## SrFe2Sb2 in P-3m1, No. 164
PET-OMat-S (machine-learned potential) results
formation energy per atom: -0.1 eV/atom

## Zr6AlO in R-3
MACE-MPA-0 (machine-learned potential) results
remark: without LO-TO splitting
highest-frequency Γ mode without LO–TO splitting: 385 cm^-1

## Ba4SbBr5 in Immm
vdW-DF-cx results
hole eff. mass (directional harmonic avg.): 0.569 m₀

## Au2HgSiSSe3 in Cm, No. 8
TPSS results
calculated band-gap energy: 0.9 eV

## InGa2AlAs4 in I-42m
PET-OMAD-S (machine-learned potential) results
volume per atom: 24 Å3/atom

## PtPd2 in Cmcm, No. 63
hybrid DFT (HSE06) results
remark: without LO-TO splitting
highest-frequency Γ mode without LO–TO splitting: 217 cm^-1

## Ti2Al in P63/mmc
DFT (LDA) results
D(E) averaged from about 0.2 eV below to about 0.2 eV above EF: 1.102 states/eV per atom

## LaAl2C2 in P-3m1, No. 164
DFT-PBEsol results
ρ0λ within the basal plane: 11.71 10⁻¹⁶ Ω m²
ρλ along the c-axis: 128.5 10⁻¹⁶ Ω m²
ν_VRH: 0.183
speed of sound (longitudinal, polycrystalline): 7.540 km/s
vt (polycrystal): 4.698 km/s
θD from the mean sound velocity: 643.1 K

## ordered Hf1.5Ti0.5CN in P4mm, No. 99
DFT-PBEsol results
volume per atom: 11 Å3/atom

## PtInSi in F-43m, No. 216
DFT-PBEsol results
wavenumber of the lowest-lying optical phonon at the Brillouin zone centre (negative if imaginary): 164.9 cm^-1

## Na2LiN9 in C2/m, No. 12
hybrid DFT (HSE06) results
calculated band-gap energy: 5.1 eV

## AgGaSeTe in Cc, No. 9
hybrid DFT (HSE06) results
calculated min. direct gap: 1.244 eV

## Sc2InAl3N6 in P3m1, No. 156
DFT (r2SCAN) results
CBM effective mass: 0.57 m₀

## Cs2InBiI6 in R-3
DFT-PBEsol results
hole eff. mass (directional harmonic avg.): 0.057 m₀

## LaAl2GaN4 in Pmm2, No. 25
PET-MAD-S 1.6 (machine-learned potential) results
remark: without LO-TO splitting
highest-frequency Γ mode without LO–TO splitting: 736 cm^-1

## In7P5As2 in R3m
SCAN+rVV10 results
calculated band-gap energy: 0.4 eV